Relaxed structures from a DFT study of the Zr vacancy at the coherent twin boundary through the cations on (111) in ZrN (Fm-3m)

They can include metastable forms and reference structures, such as a clean host or a free molecule. Learned potentials proposed many of the starting structures, and made any amorphous part.

A guest at one site (N126Zr125), relaxed in r2SCAN:
251
Lattice="9.7285 0 0 -4.8643 8.4252 0 0 0 37.2119" pbc="T T T"
Zr 1.621 0.936 1.276
Zr 4.864 0.94 1.28
Zr 8.107 0.94 1.28
Zr -0.004 3.742 1.28
Zr 3.246 3.742 1.28
Zr 6.486 3.745 1.273
Zr -1.625 6.551 1.28
Zr 1.621 6.553 1.264
Zr 4.868 6.551 1.28
N 0.003 1.871 2.601
N 3.24 1.871 2.601
N 6.486 1.874 2.596
N -1.623 4.68 2.596
N 1.621 4.673 2.586
N 4.866 4.68 2.596
N -3.243 7.492 2.601
N -0.006 7.493 2.586
N 3.249 7.493 2.586
Zr 0.003 0.002 3.924
Zr 3.239 0.002 3.924
Zr 1.621 2.804 3.924
Zr 4.869 2.811 3.918
Zr 8.103 2.811 3.918
Zr 0.007 5.621 3.9
Zr 3.236 5.621 3.9
Zr 6.486 5.612 3.918
Zr 1.621 8.417 3.9
N 1.621 6.553 5.208
N 1.621 0.936 5.28
N 4.855 0.947 5.263
N 8.116 0.947 5.263
N -0.005 3.731 5.263
N 3.248 3.731 5.263
N 6.486 3.745 5.268
N -1.635 6.555 5.263
N 4.878 6.555 5.263
Zr 1.621 4.71 6.537
Zr 0.025 7.474 6.537
Zr 3.217 7.474 6.537
Zr 0.036 1.851 6.642
Zr 3.207 1.851 6.642
Zr 6.486 1.871 6.574
Zr -1.621 4.681 6.574
Zr 4.864 4.681 6.574
Zr -3.243 7.531 6.642
N 1.621 2.899 7.8
N 0.003 5.618 7.85
N 3.24 5.618 7.85
N -1.543 8.38 7.8
N 1.621 8.422 7.85
N 4.786 8.38 7.8
N -1.6 2.796 7.863
N 4.842 2.796 7.863
N -3.243 5.642 7.863
Zr 4.851 0.894 9.247
Zr 8.121 0.894 9.247
Zr 6.486 3.745 9.247
Zr 0.043 3.754 9.247
Zr 3.2 3.754 9.247
Zr -1.592 6.585 9.247
Zr 1.621 6.553 9.247
Zr 4.835 6.585 9.247
N -1.6 2.796 10.631
N 4.842 2.796 10.631
N -3.243 5.642 10.631
N 0.003 5.618 10.644
N 3.24 5.618 10.644
N 1.621 8.422 10.644
N 1.621 2.899 10.693
N -1.543 8.38 10.693
N 4.786 8.38 10.693
Zr 0.036 1.851 11.852
Zr 3.207 1.851 11.852
Zr 6.486 1.871 11.92
Zr -1.621 4.681 11.92
Zr 4.864 4.681 11.92
Zr -3.243 7.531 11.852
Zr 1.621 4.71 11.957
Zr 0.025 7.474 11.957
Zr 3.217 7.474 11.957
N 1.621 0.936 13.214
N 4.855 0.947 13.231
N 8.116 0.947 13.231
N -0.005 3.731 13.231
N 3.248 3.731 13.231
N 6.486 3.745 13.226
N -1.635 6.555 13.231
N 4.878 6.555 13.231
N 1.621 6.553 13.286
Zr 0.003 0.002 14.57
Zr 3.239 0.002 14.57
Zr 1.621 2.804 14.57
Zr 4.869 2.811 14.576
Zr 8.103 2.811 14.576
Zr 0.007 5.621 14.594
Zr 3.236 5.621 14.594
Zr 6.486 5.612 14.576
Zr 1.621 8.417 14.594
N 0.003 1.871 15.893
N 3.24 1.871 15.893
N 6.486 1.874 15.898
N -1.623 4.68 15.898
N 1.621 4.673 15.908
N 4.866 4.68 15.898
N -3.243 7.492 15.893
N -0.006 7.493 15.908
N 3.249 7.493 15.908
Zr 1.621 0.936 17.218
Zr 4.864 0.94 17.214
Zr 8.107 0.94 17.214
Zr -0.004 3.742 17.214
Zr 3.246 3.742 17.214
Zr 6.486 3.745 17.221
Zr -1.625 6.551 17.214
Zr 1.621 6.553 17.23
Zr 4.868 6.551 17.214
N 3.244 -0.001 18.543
N 6.486 0.001 18.545
N 9.727 -0.001 18.543
N -1.62 2.808 18.548
N 1.621 2.81 18.543
N 4.863 2.808 18.548
N -3.243 5.618 18.548
N -0.001 5.616 18.545
N 3.244 5.616 18.545
Zr 0.001 1.872 19.874
Zr 3.242 1.872 19.874
Zr 6.486 1.87 19.872
Zr -1.62 4.682 19.872
Zr 1.621 4.68 19.876
Zr 4.862 4.682 19.872
Zr -3.243 7.49 19.874
Zr -0.001 7.49 19.876
Zr 3.244 7.49 19.876
N 1.621 0.936 21.189
N 4.864 0.937 21.188
N 8.107 0.937 21.188
N -0.001 3.744 21.188
N 3.244 3.744 21.188
N 6.486 3.745 21.184
N -1.623 6.553 21.188
N 1.621 6.553 21.186
N 4.865 6.553 21.188
Zr -0.001 0 22.507
Zr 3.244 0 22.507
Zr -1.622 2.809 22.509
Zr 1.621 2.809 22.507
Zr 4.865 2.809 22.509
Zr -3.243 5.616 22.509
Zr 0.001 5.617 22.508
Zr 3.242 5.617 22.508
Zr 1.621 8.424 22.508
N 0.002 1.871 23.862
N 3.241 1.871 23.862
N 6.486 1.872 23.86
N -1.621 4.681 23.86
N 1.621 4.679 23.863
N 4.864 4.681 23.86
N -3.243 7.491 23.862
N -0.001 7.49 23.863
N 3.244 7.49 23.863
Zr 1.621 0.936 25.172
Zr 4.866 0.937 25.17
Zr 8.106 0.937 25.17
Zr -0.001 3.746 25.17
Zr 3.244 3.746 25.17
Zr 6.486 3.745 25.168
Zr -1.621 6.551 25.17
Zr 1.621 6.553 25.169
Zr 4.864 6.551 25.17
N 0 0 26.449
N 3.243 0 26.449
N 1.621 2.809 26.449
N 6.486 0 26.45
N -1.622 2.809 26.45
N 4.865 2.809 26.45
N -3.243 5.616 26.45
N 0 5.617 26.45
N 3.243 5.617 26.45
Zr -0.001 1.873 27.853
Zr 3.243 1.873 27.853
Zr 6.486 1.872 27.853
Zr -1.621 4.681 27.853
Zr 1.621 4.681 27.853
Zr 4.864 4.681 27.853
Zr -3.243 7.488 27.853
Zr 0 7.489 27.853
Zr 3.243 7.489 27.853
N 0 0 29.257
N 3.243 0 29.257
N 6.486 0 29.255
N -1.622 2.809 29.255
N 1.621 2.809 29.257
N 4.865 2.809 29.255
N -3.243 5.616 29.255
N 0 5.617 29.255
N 3.243 5.617 29.255
Zr 1.621 0.936 30.533
Zr 4.866 0.937 30.536
Zr 8.106 0.937 30.536
Zr -0.001 3.746 30.536
Zr 3.244 3.746 30.536
Zr 6.486 3.745 30.538
Zr -1.621 6.551 30.536
Zr 1.621 6.553 30.537
Zr 4.864 6.551 30.536
N 0.002 1.871 31.844
N 3.241 1.871 31.844
N 6.486 1.872 31.845
N -1.621 4.681 31.845
N 1.621 4.679 31.843
N 4.864 4.681 31.845
N -3.243 7.491 31.844
N -0.001 7.49 31.843
N 3.244 7.49 31.843
Zr -0.001 0 33.199
Zr 3.244 0 33.199
Zr -1.622 2.809 33.197
Zr 1.621 2.809 33.199
Zr 4.865 2.809 33.197
Zr -3.243 5.616 33.197
Zr 0.001 5.617 33.197
Zr 3.242 5.617 33.197
Zr 1.621 8.424 33.197
N 1.621 0.936 34.517
N 4.864 0.937 34.518
N 8.107 0.937 34.518
N -0.001 3.744 34.518
N 3.244 3.744 34.518
N 6.486 3.745 34.521
N -1.623 6.553 34.518
N 1.621 6.553 34.52
N 4.865 6.553 34.518
Zr 0.001 1.872 35.832
Zr 3.242 1.872 35.832
Zr 6.486 1.87 35.834
Zr -1.62 4.682 35.834
Zr 1.621 4.68 35.829
Zr 4.862 4.682 35.834
Zr -3.243 7.49 35.832
Zr -0.001 7.49 35.829
Zr 3.244 7.49 35.829
N 3.244 -0.001 37.163
N 6.486 0.001 37.16
N 9.727 -0.001 37.163
N -1.62 2.808 37.157
N 1.621 2.81 37.163
N 4.863 2.808 37.157
N -3.243 5.618 37.157
N -0.001 5.616 37.16
N 3.244 5.616 37.16

A guest at one site (N126Zr125), relaxed in r2SCAN:
251
Lattice="9.7285 0 0 -4.8643 8.4252 0 0 0 37.2119" pbc="T T T"
Zr 1.623 0.937 1.293
Zr 4.863 0.937 1.293
Zr 8.107 0.926 1.271
Zr -0.009 3.75 1.28
Zr 3.243 3.743 1.293
Zr 6.495 3.75 1.28
Zr -1.621 6.543 1.28
Zr 1.63 6.558 1.271
Zr 4.855 6.558 1.271
N 0.014 1.885 2.608
N 3.243 1.872 2.607
N 6.471 1.885 2.608
N -1.621 4.681 2.618
N 1.617 4.662 2.608
N 4.869 4.662 2.608
N -3.224 7.495 2.608
N -0.018 7.495 2.608
N 3.243 7.489 2.554
Zr 8.107 2.797 3.914
Zr 0.01 5.622 3.914
Zr 6.476 5.622 3.914
Zr 3.243 5.657 3.869
Zr 1.656 8.405 3.869
Zr 4.83 8.405 3.869
Zr 3.243 0.047 3.975
Zr 1.662 2.785 3.975
Zr 4.824 2.785 3.975
N 1.537 0.888 5.189
N 4.948 0.888 5.189
N 3.243 3.842 5.189
N 8.107 0.939 5.259
N 0.001 3.744 5.267
N 6.485 3.744 5.267
N -1.621 6.554 5.267
N 1.619 6.551 5.259
N 4.867 6.551 5.259
Zr 3.243 7.489 6.543
Zr 0.077 1.877 6.585
Zr 6.409 1.877 6.585
Zr 1.656 4.612 6.585
Zr 4.83 4.612 6.585
Zr -1.621 4.681 6.605
Zr -3.201 7.553 6.585
Zr -0.042 7.553 6.585
N 0.007 0.004 7.841
N 6.479 0.004 7.841
N 8.107 2.794 7.832
N 0.012 5.624 7.832
N 3.243 5.609 7.841
N 6.473 5.624 7.832
N 1.553 2.848 7.882
N 4.933 2.848 7.882
N -1.621 8.346 7.882
Zr 8.107 0.928 9.235
Zr 1.65 0.953 9.203
Zr 4.836 0.953 9.203
Zr 3.243 3.711 9.203
Zr 1.628 6.557 9.235
Zr 4.857 6.557 9.235
Zr -0.02 3.756 9.268
Zr 6.505 3.756 9.268
Zr -1.621 6.53 9.268
N 0.004 0.002 10.646
N 6.482 0.002 10.646
N 1.615 2.812 10.646
N 4.87 2.812 10.646
N 8.107 2.801 10.649
N 0.007 5.621 10.649
N 3.243 5.612 10.646
N 6.479 5.621 10.649
N -1.621 8.418 10.646
Zr 0.001 1.868 11.904
Zr 3.243 1.872 11.911
Zr 6.485 1.868 11.904
Zr -1.621 4.681 11.938
Zr 1.626 4.682 11.904
Zr 4.86 4.682 11.904
Zr -3.246 7.492 11.904
Zr 0.004 7.492 11.904
Zr 3.243 7.489 11.921
N 1.621 0.936 13.227
N 4.864 0.936 13.227
N 8.107 0.937 13.227
N 0.004 3.742 13.227
N 3.243 3.745 13.227
N 6.482 3.742 13.227
N -1.621 6.558 13.227
N 1.62 6.552 13.227
N 4.865 6.552 13.227
Zr 0.002 0.001 14.584
Zr 6.484 0.001 14.584
Zr 1.618 2.81 14.581
Zr 4.868 2.81 14.581
Zr 8.107 2.804 14.587
Zr 0.004 5.619 14.587
Zr 3.243 5.614 14.584
Zr 6.482 5.619 14.587
Zr -1.621 8.421 14.581
N 0.001 1.872 15.902
N 3.243 1.872 15.896
N 6.484 1.872 15.902
N -1.621 4.681 15.899
N 1.622 4.68 15.902
N 4.863 4.68 15.902
N -3.242 7.49 15.902
N 0 7.49 15.902
N 3.243 7.489 15.899
Zr 1.621 0.936 17.213
Zr 4.865 0.936 17.213
Zr 8.107 0.938 17.213
Zr 0.001 3.744 17.214
Zr 3.243 3.745 17.213
Zr 6.485 3.744 17.214
Zr -1.621 6.554 17.214
Zr 1.62 6.552 17.213
Zr 4.866 6.552 17.213
N 3.243 0 18.545
N 6.487 -0.001 18.544
N 9.727 -0.001 18.544
N -1.621 2.809 18.545
N 1.622 2.808 18.545
N 4.864 2.808 18.545
N -3.243 5.617 18.545
N 0 5.617 18.545
N 3.243 5.618 18.544
Zr 0 1.872 19.875
Zr 3.243 1.872 19.873
Zr 6.486 1.872 19.875
Zr -1.621 4.681 19.874
Zr 1.622 4.681 19.875
Zr 4.864 4.681 19.875
Zr -3.243 7.489 19.875
Zr 0 7.489 19.875
Zr 3.243 7.489 19.874
N 1.622 0.936 21.187
N 4.864 0.936 21.187
N 8.107 0.936 21.187
N 0 3.745 21.187
N 3.243 3.744 21.187
N 6.486 3.745 21.187
N -1.621 6.553 21.187
N 1.621 6.553 21.187
N 4.864 6.553 21.187
Zr 3.243 0.001 22.508
Zr 6.487 -0.001 22.508
Zr 9.727 -0.001 22.508
Zr -1.621 2.809 22.509
Zr 1.622 2.808 22.508
Zr 4.863 2.808 22.508
Zr -3.242 5.616 22.509
Zr -0.001 5.616 22.509
Zr 3.243 5.618 22.508
N 0.001 1.872 23.861
N 3.243 1.872 23.863
N 6.485 1.872 23.861
N -1.621 4.681 23.861
N 1.622 4.68 23.861
N 4.863 4.68 23.861
N -3.243 7.49 23.861
N 0 7.49 23.861
N 3.243 7.489 23.862
Zr 1.622 0.936 25.171
Zr 4.864 0.936 25.171
Zr 8.107 0.936 25.169
Zr -0.001 3.745 25.169
Zr 3.243 3.744 25.171
Zr 6.487 3.745 25.169
Zr -1.621 6.552 25.169
Zr 1.622 6.553 25.169
Zr 4.864 6.553 25.169
N -0.001 0 26.451
N 3.243 0 26.452
N 6.486 0 26.451
N -1.621 2.809 26.453
N 1.621 2.808 26.452
N 4.864 2.808 26.452
N -3.242 5.617 26.453
N 0 5.617 26.453
N 3.243 5.617 26.451
Zr 0 1.872 27.855
Zr 3.243 1.872 27.856
Zr 6.485 1.872 27.855
Zr -1.621 4.681 27.856
Zr 1.622 4.681 27.855
Zr 4.864 4.681 27.855
Zr -3.243 7.489 27.855
Zr 0 7.489 27.855
Zr 3.243 7.489 27.856
N 0 0 29.256
N 3.243 0.001 29.259
N 6.486 0 29.256
N -1.621 2.807 29.259
N 1.622 2.808 29.259
N 4.863 2.808 29.259
N -3.244 5.617 29.259
N 0.001 5.617 29.259
N 3.243 5.617 29.256
Zr 1.618 0.934 30.537
Zr 4.867 0.934 30.537
Zr 8.107 0.935 30.537
Zr 0.002 3.743 30.532
Zr 3.243 3.748 30.537
Zr 6.484 3.743 30.532
Zr -1.621 6.555 30.532
Zr 1.623 6.554 30.537
Zr 4.863 6.554 30.537
N 0.002 1.877 31.846
N 3.243 1.872 31.844
N 6.484 1.877 31.846
N -1.621 4.681 31.849
N 1.618 4.677 31.846
N 4.868 4.677 31.846
N -3.238 7.488 31.846
N -0.005 7.488 31.846
N 3.243 7.489 31.85
Zr 0.001 0.001 33.198
Zr 3.243 0.002 33.205
Zr 6.484 0.001 33.198
Zr 1.623 2.807 33.205
Zr 4.862 2.807 33.205
Zr 8.107 2.8 33.205
Zr 0.007 5.621 33.205
Zr 3.243 5.615 33.198
Zr 6.478 5.621 33.205
N 1.616 0.933 34.522
N 4.869 0.933 34.522
N 8.107 0.938 34.523
N -0.001 3.745 34.516
N 6.487 3.745 34.516
N 3.243 3.75 34.522
N -1.621 6.551 34.516
N 1.62 6.552 34.523
N 4.866 6.552 34.523
Zr 0.003 1.879 35.838
Zr 3.243 1.872 35.835
Zr 6.483 1.879 35.838
Zr -1.621 4.681 35.831
Zr 1.617 4.675 35.838
Zr 4.869 4.675 35.838
Zr -3.236 7.488 35.838
Zr -0.007 7.488 35.838
Zr 3.243 7.489 35.815
N 0.005 0.003 37.152
N 3.243 0.004 37.174
N 6.48 0.003 37.152
N 1.625 2.806 37.174
N 4.861 2.806 37.174
N 8.107 2.805 37.162
N 0.003 5.618 37.162
N 3.243 5.611 37.152
N 6.483 5.618 37.162

A guest at one site (N126Zr125), relaxed in r2SCAN:
251
Lattice="9.7285 0 0 -4.8643 8.4252 0 0 0 37.2119" pbc="T T T"
Zr 0 3.79 1.229
Zr -1.582 6.53 1.229
Zr 1.582 6.53 1.229
Zr 1.59 0.918 1.341
Zr 4.864 0.926 1.285
Zr 8.139 0.918 1.341
Zr 3.234 3.75 1.285
Zr 6.494 3.75 1.285
Zr 4.864 6.589 1.341
N 0 1.942 2.543
N -3.183 7.454 2.543
N 3.183 7.454 2.543
N 3.247 1.875 2.598
N 6.482 1.875 2.598
N -1.634 4.673 2.609
N 1.634 4.673 2.609
N 4.864 4.676 2.598
N 0 7.504 2.609
Zr -1.582 2.746 3.899
Zr 1.582 2.746 3.899
Zr 4.864 2.808 3.927
Zr 0 5.617 3.877
Zr -3.277 5.682 3.899
Zr 3.277 5.682 3.899
Zr -1.695 8.422 3.899
Zr 1.695 8.422 3.899
N 0 3.751 5.243
N -1.616 6.55 5.243
N 1.616 6.55 5.243
N 4.864 0.938 5.251
N 1.698 0.98 5.295
N 8.03 0.98 5.295
N 3.245 3.743 5.251
N 6.484 3.743 5.251
N 4.864 6.464 5.295
Zr 0 1.836 6.5
Zr -3.274 7.507 6.5
Zr 3.274 7.507 6.5
Zr 3.255 1.879 6.625
Zr 6.474 1.879 6.625
Zr -1.627 4.677 6.558
Zr 1.627 4.677 6.558
Zr 4.864 4.667 6.625
Zr 0 7.496 6.558
N 0 0 7.829
N -1.608 2.803 7.825
N 1.608 2.803 7.825
N -3.241 5.631 7.825
N 0 5.617 7.822
N 3.241 5.631 7.825
N -1.633 8.416 7.825
N 1.633 8.416 7.825
N 4.864 2.808 7.868
Zr 1.617 0.933 9.231
Zr 4.864 0.929 9.244
Zr 8.112 0.933 9.231
Zr 0 3.743 9.23
Zr 3.237 3.748 9.244
Zr 6.491 3.748 9.244
Zr -1.622 6.554 9.23
Zr 1.622 6.554 9.23
Zr 4.864 6.558 9.231
N 0 0 10.637
N 3.241 0.003 10.637
N 6.488 0.003 10.637
N 1.623 2.805 10.637
N 4.864 2.808 10.649
N 8.106 2.805 10.637
N 0 5.617 10.635
N 3.246 5.617 10.637
N 6.482 5.617 10.637
Zr 0 1.873 11.921
Zr 3.241 1.871 11.931
Zr 6.487 1.871 11.931
Zr -1.619 4.682 11.926
Zr 1.619 4.682 11.926
Zr 4.864 4.683 11.931
Zr -3.242 7.489 11.921
Zr 0 7.486 11.926
Zr 3.242 7.489 11.921
N 1.62 0.935 13.231
N 4.864 0.936 13.229
N 8.108 0.935 13.231
N 0 3.743 13.228
N 3.242 3.745 13.229
N 6.486 3.745 13.229
N -1.623 6.554 13.228
N 1.623 6.554 13.228
N 4.864 6.554 13.231
Zr 0 0 14.581
Zr -1.621 2.81 14.582
Zr 1.621 2.81 14.582
Zr 4.864 2.808 14.584
Zr -3.241 5.616 14.582
Zr 0 5.617 14.581
Zr 3.241 5.616 14.582
Zr -1.62 8.424 14.582
Zr 1.62 8.424 14.582
N 0 1.872 15.905
N 3.242 1.872 15.905
N 6.487 1.872 15.905
N -1.621 4.681 15.906
N 1.621 4.681 15.906
N 4.864 4.682 15.905
N -3.243 7.489 15.905
N 0 7.489 15.906
N 3.243 7.489 15.905
Zr 1.622 0.936 17.218
Zr 4.864 0.937 17.218
Zr 8.107 0.936 17.218
Zr 0 3.744 17.219
Zr 3.243 3.744 17.218
Zr 6.485 3.744 17.218
Zr -1.622 6.553 17.219
Zr 1.622 6.553 17.219
Zr 4.864 6.552 17.218
N 0 0 18.547
N 3.243 0 18.548
N 6.485 0 18.548
N -1.622 2.809 18.548
N 1.622 2.809 18.548
N 4.864 2.808 18.549
N -3.243 5.616 18.548
N 0 5.617 18.546
N 3.243 5.616 18.548
Zr 0 1.872 19.877
Zr 3.242 1.872 19.877
Zr 6.486 1.872 19.877
Zr -1.62 4.681 19.876
Zr 1.62 4.681 19.876
Zr 4.864 4.681 19.877
Zr -3.243 7.489 19.877
Zr 0 7.488 19.876
Zr 3.243 7.489 19.877
N 1.621 0.936 21.19
N 4.864 0.936 21.189
N 8.107 0.936 21.19
N 0 3.744 21.191
N 3.243 3.744 21.189
N 6.485 3.744 21.189
N -1.622 6.553 21.191
N 1.622 6.553 21.191
N 4.864 6.553 21.19
Zr 0 0 22.513
Zr 3.243 0.001 22.513
Zr 6.485 0.001 22.513
Zr -1.622 2.808 22.513
Zr 1.622 2.808 22.513
Zr 4.864 2.808 22.514
Zr -3.243 5.616 22.513
Zr 0 5.617 22.512
Zr 3.243 5.616 22.513
N 0 1.872 23.865
N 3.242 1.872 23.866
N 6.486 1.872 23.866
N -1.621 4.681 23.865
N 1.621 4.681 23.865
N 4.864 4.682 23.866
N -3.243 7.489 23.865
N 0 7.488 23.865
N 3.243 7.489 23.865
Zr 1.621 0.936 25.172
Zr 4.864 0.937 25.171
Zr 8.107 0.936 25.172
Zr 0 3.745 25.171
Zr 3.243 3.744 25.171
Zr 6.485 3.744 25.171
Zr -1.621 6.553 25.171
Zr 1.621 6.553 25.171
Zr 4.864 6.553 25.172
N 0 0 26.453
N 3.243 -0.001 26.455
N 6.486 -0.001 26.455
N -1.621 2.809 26.455
N 1.621 2.809 26.455
N 4.864 2.808 26.457
N -3.242 5.617 26.455
N 0 5.617 26.457
N 3.242 5.617 26.455
Zr 0 1.872 27.858
Zr 3.243 1.872 27.858
Zr 6.485 1.872 27.858
Zr -1.622 4.68 27.858
Zr 1.622 4.68 27.858
Zr 4.864 4.68 27.858
Zr -3.243 7.489 27.858
Zr 0 7.49 27.858
Zr 3.243 7.489 27.858
N 0 0 29.257
N 3.241 0.002 29.261
N 6.487 0.002 29.261
N 1.623 2.806 29.261
N 4.864 2.808 29.264
N 8.106 2.806 29.261
N 0 5.617 29.265
N 3.245 5.617 29.261
N 6.483 5.617 29.261
Zr 1.619 0.935 30.54
Zr 4.864 0.934 30.539
Zr 8.109 0.935 30.54
Zr 0 3.743 30.531
Zr 3.241 3.746 30.539
Zr 6.488 3.746 30.539
Zr -1.623 6.554 30.531
Zr 1.623 6.554 30.531
Zr 4.864 6.556 30.54
N 0 1.88 31.849
N 3.246 1.874 31.844
N 6.483 1.874 31.844
N -1.623 4.68 31.849
N 1.623 4.68 31.849
N 4.864 4.677 31.844
N -3.236 7.485 31.849
N 0 7.491 31.849
N 3.236 7.485 31.849
Zr 0 0 33.208
Zr 3.237 0.008 33.205
Zr 6.491 0.008 33.205
Zr 1.625 2.8 33.205
Zr 4.864 2.808 33.205
Zr 8.103 2.8 33.205
Zr 0 5.617 33.192
Zr 3.252 5.618 33.205
Zr 6.476 5.618 33.205
N 1.619 0.935 34.532
N 4.864 0.931 34.519
N 8.11 0.935 34.532
N 0 3.741 34.513
N 3.238 3.747 34.519
N 6.49 3.747 34.519
N -1.625 6.555 34.513
N 1.625 6.555 34.513
N 4.864 6.556 34.532
Zr 0 1.876 35.837
Zr 3.247 1.874 35.836
Zr 6.482 1.874 35.836
Zr -1.617 4.683 35.83
Zr 1.617 4.683 35.83
Zr 4.864 4.676 35.836
Zr -3.24 7.487 35.837
Zr 0 7.484 35.83
Zr 3.24 7.487 35.837
N 0 5.617 37.102
N 0 0 37.172
N 3.228 0.009 37.172
N 6.5 0.009 37.172
N 1.622 2.791 37.172
N 4.864 2.808 37.179
N 8.106 2.791 37.172
N 3.258 5.625 37.172
N 6.47 5.625 37.172
